Simulation summary

At the RPBE on r2SCAN geometries level, Mn on Al's site in TiAlN2 in I41/amd (an ordered alloy) shows a Mn magnetic moment of 3.39 Bohr magnetons.